orthorhombic Mg4Zn4S3O2SeTe2 (Pmm2) by WC -> density of states within about 0.4 eV of the Fermi energy 0.082 states/eV per atom
monoclinic Sr2ZnAl3 (Cm), lanthanum at the strontium position (site 2 of 2), 1 out of 8 by hybrid DFT (HSE06) -> density of states within about 0.4 eV of the Fermi energy 0.313 states/eV per atom
trigonal ordered Ta0.375Nb0.625N (P3m1), oxygen at the nitrogen position (site 6 of 8), x_O = 12.5% by TPSS -> density of states within about 0.4 eV of the Fermi energy 0.207 states/eV per atom
hexagonal HfW2 (P63/mmc), rhenium at the tungsten position (6-fold site), 1 out of 24 by SCAN+rVV10 -> density of states within about 0.4 eV of the Fermi energy 0.501 states/eV per atom
cubic TiRh7 (Fm-3m) by TASK -> density of states within about 0.4 eV of the Fermi energy 0.930 states/eV per atom
PdCu3N (Pm-3m), C substituting for N, 1 in 8 by hybrid DFT (HSE06) -> density of states within about 0.4 eV of the Fermi energy 0.089 states/eV per atom
triclinic Ag3Zn4Al4 (P-1), neutral hydrogen interstitial, supercell of 33 atoms by HISS -> density of states within about 0.4 eV of the Fermi energy 0.234 states/eV per atom
trigonal Ni3Au2CuSn6 (P-31m), neutral interstitial gold, supercell of 36 atoms by DFT-PBEsol -> density of states within about 0.4 eV of the Fermi energy 0.410 states/eV per atom